First-principles data

According to rev-vdW-DF2, the sublimation 1/3 Al3(OMe)3Cl6(s) → AlCCl2H3O(g) (molecular solid, P21/c, 4 f.u. per primitive cell) (remark: this method missed its lab check on differences between like compounds; this functional's sublimation energies depend on the pseudopotentials) has an E_sub (no ZPE or thermal corrections) of 195.5 kJ/mol and a molar enthalpy of sublimation at T = 298 K of 189.1 kJ/mol.

According to PBE0-D4//rev-vdW-DF2, solid Mo(iPr-amd)(C5Me5)(CO)2 (molecular crystal, SG Pnma, 4 f.u./primitive cell) (remark: the same calculation in rev-vdW-DF2 missed its lab check on differences between like compounds) has an E_sub (no ZPE or thermal corrections) of 107.2 kJ/mol, a Δ_subH at 298 K (approximated by static Δ_subE − 2RT) of 102.2 kJ/mol and a D4 term of the sublimation energy excluding zero-point and thermal effects of 116.6 kJ/mol.

According to r²SCAN-D4//rev-vdW-DF2, solid C22H49N3Si3 (SMILES C[Si](C)(C)N(C(=NC1CCCCC1)N([Si](C)(C)C)[Si](C)(C)C)C1CCCCC1) (molecular solid, P-1, 2 f.u. per primitive cell) (remark: the same calculation in rev-vdW-DF2 missed its lab check on differences between like compounds) has an E_sub (no ZPE or thermal corrections) of 120.2 kJ/mol, a molar enthalpy of sublimation at T = 298 K of 117.6 kJ/mol and a D4 term of the sublimation energy excluding zero-point and thermal effects of 92.0 kJ/mol.

At the PBE0-D4//rev-vdW-DF2 level, the sublimation Cu2(C9H18N2)2(OtBu)2(s) → Cu2(C9H18N2)2(OtBu)2(g) (C9H18N2 has SMILES CC(C)N1[C-]=[N+](C(C)C)CC1) (molecular solid, P21/c, 2 f.u. per primitive cell) (remark: the same calculation in rev-vdW-DF2 missed its lab check on differences between like compounds) shows an E_sub (no ZPE or thermal corrections) of 157.2 kJ/mol, a Δ_subH at 298 K (approximated by static Δ_subE − 2RT) of 152.2 kJ/mol and a D4 term of the sublimation energy excluding zero-point and thermal effects of 174.2 kJ/mol.

According to r²SCAN-D4//rev-vdW-DF2, bulk solid W(C6H6)2 (molecular crystal, space group Pa-3, 4 formula units per primitive cell, hypothetical packing copied from the Cr analogue) (remark: the same calculation in rev-vdW-DF2 missed its lab check on differences between like compounds; the crystal wasn't fully relaxed) has an E_sub (no ZPE or thermal corrections) of 92.9 kJ/mol, a molar enthalpy of sublimation at T = 298 K of 87.9 kJ/mol and a D4 term of the sublimation energy excluding zero-point and thermal effects of 59.7 kJ/mol.

According to r²SCAN+rVV10//rev-vdW-DF2, solid In(C7H14NOS)3 (C7H14NOS has SMILES CC(C)N(C(=O)[S-])C(C)C) (molecular solid, P-1, 2 f.u. per primitive cell) (remark: the same calculation in rev-vdW-DF2 missed its lab check on differences between like compounds) has an E_sub (no ZPE or thermal corrections) of 193.2 kJ/mol and a molar enthalpy of sublimation at T = 298 K of 189.8 kJ/mol.

At the r²SCAN+rVV10//rev-vdW-DF2 level, bulk solid Re(CO)5Br (molecular crystal, SG Pnma, 4 f.u./primitive cell) (remark: the same calculation in rev-vdW-DF2 missed its lab check on differences between like compounds) shows an E_sub (no ZPE or thermal corrections) of 100.6 kJ/mol and a molar enthalpy of sublimation at T = 298 K of 95.9 kJ/mol.

According to r²SCAN-D4//rev-vdW-DF2, the formation of one gas-phase Cd2I4 molecule from 2 formula units of solid CdI2 (layered structure, space group P-3m1, 1 formula unit per primitive cell) (remark: the same calculation in rev-vdW-DF2 missed its lab check on differences between like compounds) has an E_sub (no ZPE or thermal corrections) of 196.4 kJ/mol and a molar enthalpy of sublimation at T = 298 K of 191.6 kJ/mol.

At the r²SCAN+rVV10//rev-vdW-DF2 level, the sublimation Ga2(C6H12NO)2(Me)4(s) → Ga2(C6H12NO)2(Me)4(g) (C6H12NO has SMILES CC([O-])=NC(C)(C)C) (molecular crystal, space group P-1, hypothetical packing copied from the Al analogue) (remark: the same calculation in rev-vdW-DF2 missed its lab check on differences between like compounds; a free molecule has an imaginary mode) shows an E_sub (no ZPE or thermal corrections) of 127.2 kJ/mol and a molar enthalpy of sublimation at T = 298 K of 120.1 kJ/mol.

According to rev-vdW-DF2, solid In(C9H19N2)2Cl (C9H19N2 has SMILES CCC(=NC(C)C)[N-]C(C)C) (hypothetical molecular crystal, C2/c, primitive cell containing 2 f.u., structure prototype: the Al analog) (remark: this method missed its lab check on differences between like compounds; this functional's sublimation energies depend on the pseudopotentials) has an E_sub (no ZPE or thermal corrections) of 130.9 kJ/mol, a Δ_subH at 298 K (approximated by static Δ_subE − 2RT) of 126.0 kJ/mol, a cohesive energy of the crystal relative to unrelaxed molecules of 136.7 kJ/mol and a molecular relaxation energy (gas-phase minimum minus isolated molecule at its crystal geometry) of -5.7 kJ/mol.

According to PBE0-D4//rev-vdW-DF2, solid C20H34Ge2N4 (SMILES CC[N]1[Ge][N](CC)c2cc3c(cc21)[N](CC(C)(C)C)[Ge][N]3CC(C)(C)C) (molecular crystal, space group P21/c, 4 formula units per primitive cell) (remark: the same calculation in rev-vdW-DF2 missed its lab check on differences between like compounds) has an E_sub (no ZPE or thermal corrections) of 158.8 kJ/mol, a Δ_subH at 298 K (approximated by static Δ_subE − 2RT) of 153.9 kJ/mol and a D4 term of the sublimation energy excluding zero-point and thermal effects of 178.0 kJ/mol.

At the r²SCAN-D4//rev-vdW-DF2 level, bulk solid Gd(C5H5)3 (molecules joined by long bonds, space group P21/c, 8 formula units per primitive cell, hypothetical packing copied from the Ho analogue) (remark: the same calculation in rev-vdW-DF2 missed its lab check on differences between like compounds) shows an E_sub (no ZPE or thermal corrections) of 124.8 kJ/mol, a Δ_subH at 298 K (approximated by static Δ_subE − 2RT) of 119.9 kJ/mol and a D4 term of the sublimation energy excluding zero-point and thermal effects of 66.2 kJ/mol.

At the r²SCAN-D4//rev-vdW-DF2 level, solid In(C5H6ClO2)3 (C5H6ClO2 has SMILES CC(=O)C(Cl)=C(C)[O-]) (molecular crystal, space group C2/c, 2 formula units per primitive cell, hypothetical packing copied from the Fe analogue) (remark: the same calculation in rev-vdW-DF2 missed its lab check on differences between like compounds) shows an E_sub (no ZPE or thermal corrections) of 142.8 kJ/mol, a Δ_subH at 298 K (approximated by static Δ_subE − 2RT) of 137.9 kJ/mol and a D4 term of the sublimation energy excluding zero-point and thermal effects of 92.3 kJ/mol.

At the PBE0-D4//rev-vdW-DF2 level, solid Al(C7H9O2)3 (C7H9O2 has SMILES CC(=O)C1=C([O-])CCC1) (molecular solid, P21/c, 4 f.u. per primitive cell) (remark: the same calculation in rev-vdW-DF2 missed its lab check on differences between like compounds) shows an E_sub (no ZPE or thermal corrections) of 163.8 kJ/mol, a Δ_subH at 298 K (approximated by static Δ_subE − 2RT) of 158.8 kJ/mol and a D4 term of the sublimation energy excluding zero-point and thermal effects of 178.5 kJ/mol.

According to r²SCAN+rVV10//rev-vdW-DF2, solid Hf(C6H10NO)2(NEt2)2 (C6H10NO has SMILES CN=C(C)C=C(C)[O-]) (molecular crystal, space group C2/c, 2 formula units per primitive cell, hypothetical packing copied from the Zr analogue) (remark: the same calculation in rev-vdW-DF2 missed its lab check on differences between like compounds) has an E_sub (no ZPE or thermal corrections) of 140.4 kJ/mol and a Δ_subH at 298 K (approximated by static Δ_subE − 2RT) of 135.5 kJ/mol.

At the PBE0-D4//rev-vdW-DF2 level, the sublimation 1/2 Ga2(OtBu)6(s) → GaC12H27O3(g) (molecular crystal, space group P-1, 1 formula unit per primitive cell, hypothetical packing copied from the In analogue, an ordered model of a disordered crystal) (remark: the same calculation in rev-vdW-DF2 missed its lab check on differences between like compounds) shows an E_sub (no ZPE or thermal corrections) of 161.6 kJ/mol and a molar enthalpy of sublimation at T = 298 K of 156.9 kJ/mol.

According to r²SCAN+rVV10//rev-vdW-DF2, bulk solid BBr3 (molecular solid, P63/m, 2 f.u. per primitive cell) (remark: the same calculation in rev-vdW-DF2 missed its lab check on differences between like compounds) has an E_sub (no ZPE or thermal corrections) of 50.3 kJ/mol and a molar enthalpy of sublimation at T = 298 K of 45.5 kJ/mol.

At the rev-vdW-DF2 level, the sublimation Ga2(C2H7N2)2H4(s) → Ga2(C2H7N2)2H4(g) (C2H7N2 has SMILES CN(C)[NH-]) (molecular crystal, space group Cc, 2 formula units per primitive cell) (remark: this method missed its lab check on differences between like compounds; this functional's sublimation energies depend on the pseudopotentials) shows an E_sub (no ZPE or thermal corrections) of 97.1 kJ/mol, a molar enthalpy of sublimation at T = 298 K of 91.6 kJ/mol, a cohesive energy of the crystal relative to unrelaxed molecules of 100.2 kJ/mol and a molecular relaxation energy (gas-phase minimum minus isolated molecule at its crystal geometry) of -3.0 kJ/mol.

At the r²SCAN+rVV10//rev-vdW-DF2 level, solid Ir(C7H5O2)(CO)2 (C7H5O2 has SMILES O=c1cccccc1[O-]) (hypothetical molecular crystal, P21/c, primitive cell containing 4 f.u., structure prototype: the Rh analog) (remark: the same calculation in rev-vdW-DF2 missed its lab check on differences between like compounds) shows an E_sub (no ZPE or thermal corrections) of 127.2 kJ/mol and a Δ_subH at 298 K (approximated by static Δ_subE − 2RT) of 122.3 kJ/mol.

At the r²SCAN+rVV10//rev-vdW-DF2 level, solid Ru(C8H10O)(acac)2 (C8H10O has SMILES C1=CC2CC=CC(C1)O2) (molecular crystal, space group P-1, 2 formula units per primitive cell) (remark: the same calculation in rev-vdW-DF2 missed its lab check on differences between like compounds) shows an E_sub (no ZPE or thermal corrections) of 152.4 kJ/mol and a Δ_subH at 298 K (approximated by static Δ_subE − 2RT) of 147.4 kJ/mol.

At the rev-vdW-DF2 level, solid W(C7H7O2)(allyl)(CO)2 (C7H7O2 has SMILES COC([O-])=C1C=CC=C1) (hypothetical molecular crystal, C2/c, primitive cell containing 4 f.u., structure prototype: the Mo analog) (remark: this method missed its lab check on differences between like compounds; this functional's sublimation energies depend on the pseudopotentials) shows an E_sub (no ZPE or thermal corrections) of 124.2 kJ/mol, a Δ_subH at 298 K (approximated by static Δ_subE − 2RT) of 119.2 kJ/mol, a cohesive energy of the crystal relative to unrelaxed molecules of 135.1 kJ/mol and a molecular relaxation energy (gas-phase minimum minus isolated molecule at its crystal geometry) of -10.9 kJ/mol.

According to r²SCAN+rVV10//rev-vdW-DF2, the sublimation 1/2 Ga2(C6H9F3NO)2(Me)4(s) → GaC8F3H15NO(g) (C6H9F3NO has SMILES CC(C)(C)N=C([O-])C(F)(F)F) (molecular crystal, space group P21/c, 2 formula units per primitive cell, hypothetical packing copied from the Al analogue, an ordered model of a disordered crystal) (remark: the same calculation in rev-vdW-DF2 missed its lab check on differences between like compounds) has an E_sub (no ZPE or thermal corrections) of 93.7 kJ/mol and a Δ_subH at 298 K (approximated by static Δ_subE − 2RT) of 88.8 kJ/mol.

According to r²SCAN+rVV10//rev-vdW-DF2, solid Ni(C10H20N3S2)2 (C10H20N3S2 has SMILES CCN(CC)C(=S)N=C([S-])N(CC)CC) (molecular solid, P-1, 2 f.u. per primitive cell) (remark: the same calculation in rev-vdW-DF2 missed its lab check on differences between like compounds) has an E_sub (no ZPE or thermal corrections) of 224.4 kJ/mol and a molar enthalpy of sublimation at T = 298 K of 221.2 kJ/mol.

According to r²SCAN-D4//rev-vdW-DF2, solid Ba(C14H23)2(thf) (C14H23 has SMILES CC(C)c1cc(C(C)C)c(C(C)C)[cH-]1) (hypothetical molecular crystal, C2/c, primitive cell containing 2 f.u., structure prototype: the Sr analog) (remark: the same calculation in rev-vdW-DF2 missed its lab check on differences between like compounds) has an E_sub (no ZPE or thermal corrections) of 162.7 kJ/mol, a Δ_subH at 298 K (approximated by static Δ_subE − 2RT) of 157.8 kJ/mol and a D4 term of the sublimation energy excluding zero-point and thermal effects of 106.0 kJ/mol.